First-principles data

Crystal & Symmetry & Functional & Remark & Magnetic moment [μ_B/atom] \\
\hline
PbAg$_3$Li$_3$Br$_8$ & No. 160 & r2SCAN+rVV10 & - & 0.00 \\
ScSbO$_3$ & No. 148 & r2SCAN+rVV10 & - & 0.00 \\
Ca$_2$SrGeS$_4$ & No. 8 & r2SCAN+rVV10 & - & 0.00 \\
W$_4$TaSi$_9$P & No. 107 & DFT-r2SCAN & - & 0.00 \\
VSm$_2$O$_5$ & No. 62 & r2SCAN+U & 4f moments left out & 0.00 \\
Th5SnO12 & Pca21 & DFT-HSE06 & - & 0.00 \\
zinc-blende BeSe & F-43m & r2SCAN+rVV10 & - & 0.00 \\
InNaSb$_3$As & No. 62 & DFT-r2SCAN & - & 0.00 \\
Ra2HfO4 & Pnma & DFT-HSE06 & - & 0.00 \\
Ta$_2$SrSi$_4$O$_{14}$ & No. 7 & HSEsol & - & 0.00 \\
Zn3Si2As6H4 & Fdd2 & r2SCANh & - & 0.00 \\
Ga$_2$Te$_5$ & No. 12 & r2SCAN+rVV10 & - & 0.00 \\
Tc$_2$CaGe$_2$ & No. 12 & DFT-PBEsol & - & 0.00 \\
TcReW$_2$ & No. 225 & DFT-r2SCAN & - & 0.00 \\
CsSbCl$_3$ & No. 221 & r2SCAN+rVV10 & - & 0.00 \\
VRhO$_4$ & No. 13 & r2SCAN+U & - & 0.00 \\
MoNi$_4$O$_5$ & No. 87 & r2SCAN+U & - & 0.00 \\
Nb$_2$TiCaBa$_4$O$_{12}$ & No. 166 & DFT-r2SCAN & - & 0.00 \\
NbC$_6$ & No. 166 & DFT-r2SCAN & - & 0.00 \\
WTi$_3$ & No. 194 & DFT-r2SCAN & - & 0.00 \\
ordered Cs$_{1.5}$K$_{0.5}$HfO$_3$ & No. 193 & DFT-r2SCAN & - & 0.00 \\
Sb$_3$AsS$_6$ & No. 26 & r2SCAN+rVV10 & - & 0.00 \\
Be$_{18}$Si$_5$C$_{14}$ & No. 115 & DFT-r2SCAN & - & 0.00 \\
YLaO$_3$ & No. 148 & DFT-HSE06 & - & 0.00 \\